{"compound": "trigonal Co5Rh6Ge (10-11) surface", "space_group": "#164", "method": "r2SCAN", "surface formation energy [J m-2]": 2.01}
{"compound": "monoclinic K3Sc10S15", "space_group": "#12", "method": "r2SCAN", "calculated band gap [eV]": 0.00}
{"compound": "hexagonal CsZr9O6N6", "space_group": "#189", "method": "r2SCAN", "shear modulus [GPa]": 44, "tensile modulus [GPa]": 114}
{"compound": "Lu7Pt16Cu8Be", "space_group": "Imm2", "method": "r2SCAN", "calculated band gap [eV]": 0.00}